formula  symmetry  functional  cell volume per atom [Å3/atom]
Ag3CuSn2  Immm  PET-OMat-S (machine-learned potential)  20.0